Within r²SCAN+rVV10, C6H12N2O4 [P21] is found to have an occupation n_2p per C atom of 2.5, a normalized first moment of the occupied C 2p projected density of states about the VBM of -5.10 eV, an occupation n_1s per H atom of 0.6, a normalized first moment of the occupied H 1s projected density of states about the VBM of -5.69 eV, an occupation n_2p per O atom of 4.7 and a normalized first moment of the occupied O 2p projected density of states about the VBM of -2.85 eV.
Within r2SCAN, Ti12In3Sb [Pmmm] is found to have an occupation n_3d per Ti atom of 2.9, an occupied Ti 3d band centre relative to EF of -1.23 eV, an occupation n_5s per In atom of 1.2, an occupied In 5s band centre relative to EF of -6.42 eV, an occupation n_5p per In atom of 2.9 and an occupied In 5p band centre relative to EF of -2.38 eV.
LaBi3V4O16 [C222] was studied in r2SCAN, where its nearest-neighbour bond length d(V–O) equals 1.71 Å, its nearest-neighbour bond length d(Bi–O) equals 2.37 Å and its nearest-neighbour bond length d(La–O) equals 2.46 Å.
La3NiAu3 [Imm2] was studied in r2SCAN, where its La-5d N(EF) per eV per La atom equals 0.96, its La-4f N(EF) per eV per La atom equals 0.10, its Ni-3d N(EF) per eV per Ni atom equals 0.32 and its Au-5d N(EF) per eV per Au atom equals 0.053.
LaSc2Ag2In2 [R-3m] was studied in r2SCAN, where its nearest-neighbour bond length d(Sc–Ag) equals 2.83 Å, its nearest-neighbour bond length d(Ag–In) equals 2.85 Å and its nearest-neighbour bond length d(La–In) equals 3.42 Å.
Nb12PtGa3 [Pmmm] was studied in r2SCAN, where its interband part of Im ε(ω) at a photon energy of 0.5 eV equals 142, its interband part of Im ε(ω) at a photon energy of 0.75 eV equals 71, its interband part of Im ε(ω) at a photon energy of 1 eV equals 47, its interband part of Im ε(ω) at a photon energy of 1.25 eV equals 43, its interband part of Im ε(ω) at a photon energy of 1.5 eV equals 35 and its interband part of Im ε(ω) at a photon energy of 2 eV equals 32.
RbBe2F5 [C2] was studied in r²SCAN+SOC, where its SOC-induced valence-band spin splitting equals 26 meV and its SOC-induced conduction-band spin splitting equals 0.00 meV.
Within r2SCAN, Gd5O4(TeO3)2Br3 [C2/m] is found to have a magnetization M of 0.00 μB/atom.
Within r²SCAN+rVV10 shifted to the HSE06 gap, Rb2SnTeS2 [C2/m] is found to have a nb(589 nm) of 2.06, a refractive index for 589 nm light polarised at an angle of 54° to the a-axis of 2.18 and a refractive index n for 589 nm light polarised at 17° to the c axis of 2.50.
Within r2SCAN, Y2SnN [R-3m] is found to have an Y-4d N(EF) per eV per Y atom of 0.41, a Sn-5s N(EF) per eV per Sn atom of 0.014, a Sn-5p N(EF) per eV per Sn atom of 0.17 and a N-2p N(EF) per eV per N atom of 0.028.
CCl4 [P21/c] was studied in r²SCAN+rVV10, where its ⟨V_Bader⟩(C) equals 6.0 Å3 and its ⟨V_Bader⟩(Cl) equals 28.5 Å3.
Within r2SCAN, CaNi2Zn5 [Immm] is found to have a Ca-3d N(EF) per eV per Ca atom of 0.54, a Ni-3d N(EF) per eV per Ni atom of 0.49 and a Zn-3d N(EF) per eV per Zn atom of 0.009.
ReSbOF10 [Cmmm] was studied in r²SCAN+rVV10, where its theoretical energy band gap equals 2.92 eV.
K3Gd(PO4)2 [P21/m] was studied in r2SCAN, where its C46 equals 0.0 GPa.
La5ON4 [Immm] was studied in r2SCAN, where its electronic DOS at the Fermi energy equals 0.18 per eV per atom.
Within r2SCAN, YAu4ZnAl2 [R-3m] is found to have a mean net atomic charge of Y from Bader analysis of 1.84 e, a mean net atomic charge of Au from Bader analysis of -1.45 e, a mean net atomic charge of Zn from Bader analysis of 0.60 e and a mean net atomic charge of Al from Bader analysis of 1.68 e.